Calculated properties

wurtzite InP; Vashishta (force field); shear modulus (Hill average): 31.86 GPa; Young's modulus (Hill average): 82.64 GPa; elastic constant C11: 105.0 GPa; elastic constant C12: 43.20 GPa; elastic constant C13: 46.54 GPa; elastic constant C33: 131.2 GPa [measured: InP (F-43m): shear modulus 34 GPa, Young's modulus 89 GPa]
CaHfAu10 in P6/mmm; WC; density of states within about 0.4 eV of the Fermi level: 0.471 states/eV per atom
Ta7Fe6 in R-3m; PET-OMat-S (machine-learned potential); formation energy: -0.2 eV/atom
tetragonal Sr4MoWCr2O12 in I4/mmm; LDA (remark: not the ground state); lattice constant a: 5.486 Å; lattice constant c: 15.30 Å; density: 6.681 g/cm³; mean distance to the nearest neighbour: 2.052 Å
monoclinic Pd2TeSe3 in P2_1; PET-OMat-S (machine-learned potential); volume: 22 Å³/atom
tetragonal Mo2BC in I-4m2, -1% (001) biaxial strain; PBEsol; strain normal to the (001) plane: 1.337 %
trigonal Ga2CO in P3m1; PBEsol; density of states within about 0.2 eV of the Fermi level: 0.124 states/eV per atom
rhombohedral La2PtGeO6 in R-3; AM05; calculated band gap: 0.0 eV
monoclinic InAlGa2S6 in Cm, uniaxially strained by +1.5% along [010]; GLLB-SC; calculated band gap: 2.9 eV
hexagonal La2O3; PBE+D3(BJ) (remark: doubtful); electron effective mass: 1.54 m_e
hexagonal ErTa in P-6m2; PET-OMat-S (machine-learned potential); volume: 23 Å³/atom
MoReC2S2 in P2/m; LDA; formation energy: 0.4 eV/atom
rhombohedral Mo3Fe3Ga2 in R-3m; MACE-MPA-0 (machine-learned potential); volume: 14 Å³/atom
chalcopyrite ZnGeAs2, uniaxially strained by -3% along [001]; PBE; energy relative to the unstrained cell: 4.385 meV/atom; uniaxial stress, positive in tension: -1.908 GPa
trigonal Ge2Mn2O5 in P-3m1; LDA; density of states within about 0.2 eV of the Fermi level: 0.461 states/eV per atom; spin polarisation near the Fermi level: -68.20 %; largest spin moment on one atom: 2.636 μB
monoclinic In3AlAs4 in Cm; PBEsol; lowest optical phonon at the zone centre (negative if imaginary): 39.50 cm⁻¹